r2SCAN on HSE06 geometries run on BN (F-43m), C on B's site next to C on B's site, charge +1, spin 1/2, about Cs symmetry, nucleus: B with 4 N at 1.55 to 1.57 Å, 2.34 Å from the atom with the most spin (remark: in a test radical the isotropic part was over 25% off the all-electron value) finished: ¹¹B isotropic HFCC = 24.4 MHz, A_dip(¹¹B) (A∥ = A_iso + 2A_dip) = 1.82 MHz